1. Mo2S2SeTe, sheet, +0.8% biaxial strain in its plane: PET-OMAD-S (machine-learned potential) total energy per atom referenced to zero strain 1.594 meV atom⁻¹, mean normal membrane stress (tension positive) 1.035 N/m
2. OsGaO4 [P21/c], (100) biaxial strain, ε = -1%: PET-MAD-S 1.6 (machine-learned potential) total energy per atom referenced to zero strain 2.686 meV atom⁻¹, mean biaxial stress (tension positive) -4.253 GPa
3. Sc4SnSe3 [Cmmm], (010)-plane biaxial strain: -2.25%, cell clamped out of plane: CHGNet 0.3.0 (machine-learned potential) total energy per atom referenced to zero strain 12.00 meV atom⁻¹, mean biaxial stress (tension positive) -4.233 GPa
4. alpha-SrSiO3, -1.2% uniaxial deformation along [010]: DFT-r2SCAN total energy per atom referenced to zero strain 0.655 meV atom⁻¹, uniaxial normal stress (compression negative) -1.007 GPa
5. Zr3Co2Ga3 [P-62m], +6.75% shear strain between [1-100] and [0001]: CHGNet 0.3.0 (machine-learned potential) total energy per atom referenced to zero strain 4.147 meV atom⁻¹, shear stress τ 1.256 GPa
6. tetragonal YC2 [I4/mmm], [100], [001] shear strain component = +5.4%: PET-MAD-S 1.6 (machine-learned potential) total energy per atom referenced to zero strain 1.554 meV atom⁻¹, shear stress τ 0.716 GPa
7. ZrSiO4 [I41/amd], (110) biaxial strain, ε = -1%: DFT-r2SCAN total energy per atom referenced to zero strain 2.460 meV atom⁻¹, mean biaxial stress (tension positive) -3.400 GPa
8. PtCu3Al6 [P3m1], +1.2% biaxial strain in the (0001) plane: PET-OMat-S (machine-learned potential) total energy per atom referenced to zero strain 3.100 meV atom⁻¹, mean biaxial stress (tension positive) 2.661 GPa
9. ZnS [P3m1], (11-20) biaxial strain, ε = -0.8%: DFT-r2SCAN total energy per atom referenced to zero strain 1.196 meV atom⁻¹, mean biaxial stress (tension positive) -1.149 GPa
10. La4Ir3Zn [Pmm2], +3% uniaxial deformation along [100]: PET-MAD-S 1.6 (machine-learned potential) total energy per atom referenced to zero strain 3.407 meV atom⁻¹, uniaxial normal stress (compression negative) 1.345 GPa
11. Ge6SnTe8 [R-3], +1.5% shear strain between [11-20] and [0001]: r2SCAN+rVV10 total energy per atom referenced to zero strain 0.176 meV atom⁻¹, shear stress τ 0.126 GPa
12. CsPbBr3 [P4/mbm], -2% uniaxial strain along [100]: DFT-r2SCAN total energy per atom referenced to zero strain 0.793 meV atom⁻¹, uniaxial normal stress (compression negative) -0.289 GPa
13. ordered Mg0.5Zn0.5O [I-42d], (001) biaxial strain, ε = +0.75%: rigid-ion Morse (force field) total energy per atom referenced to zero strain 0.267 meV atom⁻¹, mean biaxial stress (tension positive) 0.472 GPa
14. ordered HgS0.6Se0.4 [Cm], +1.6% uniaxial deformation along [010]: PET-OMAD-S (machine-learned potential) total energy per atom referenced to zero strain 0.893 meV atom⁻¹, uniaxial normal stress (compression negative) 0.670 GPa
15. Hf2Zr2CN3 [P3m1], (0001) biaxial strain, ε = +3%: DFT-r2SCAN (remark: doubtful) total energy per atom referenced to zero strain 39.03 meV atom⁻¹
16. ordered Hg0.75Mg0.25S [Amm2], [001], [010] shear strain component = +1.2%: BEEF-vdW total energy per atom referenced to zero strain 0.265 meV atom⁻¹, shear stress τ 0.266 GPa